La2BaO2 (#139) was studied in WC (remark: doubtful: it relaxed to a cell whose proportions differ from the given one's by over 8%), where its average volume per atom equals 31.1 A^3/atom.
Within r²SCAN+D4, LaLuO2 (#166) is found to have an average volume per atom of 14.9 A^3/atom.
Within DFT-PBEsol, In9Rh2 (#14) is found to have an average volume per atom of 21.4 A^3/atom.
Within PET-OMat-S (machine-learned potential), ZnPtBa (#194) is found to have an average volume per atom of 26.9 A^3/atom.
Mo2Ti3HfC4N2 (#5) was studied in hybrid DFT (HSE06), where its average volume per atom equals 10.2 A^3/atom.
HfPTe (#71) was studied in MACE-MPA-0 (machine-learned potential), where its average volume per atom equals 22.9 A^3/atom.
Nb3Ta8 (#12) was studied in DFT (r2SCAN), where its average volume per atom equals 18.0 A^3/atom.
Within DFT (r2SCAN), NiCu2Sn4 (R-3m) is found to have an average volume per atom of 19.4 A^3/atom.
AlCoTaLi (#216) was studied in PET-OMat-S (machine-learned potential), where its average volume per atom equals 13.1 A^3/atom.
Within SOGGA11, GaInFe4Y4 (#12) is found to have an average volume per atom of 21.3 A^3/atom.
Within PET-OMat-S (machine-learned potential), AlCuNi (#63) is found to have an average volume per atom of 12.0 A^3/atom.
Within rVV10, Ta2PtTe6 (#12) is found to have an average volume per atom of 28.5 A^3/atom.
Ga2AuLa3 (#123) was studied in DFT-PBEsol, where its average volume per atom equals 25.5 A^3/atom.
TiHf5Te6 (#189) was studied in DFT-PBEsol, where its average volume per atom equals 22.4 A^3/atom.
Within r²SCAN+SOC, Al3Ag4 (#146) is found to have an average volume per atom of 16.4 A^3/atom.
Within DFT (r2SCAN), K2N2Cl (#12) is found to have an average volume per atom of 23.5 A^3/atom.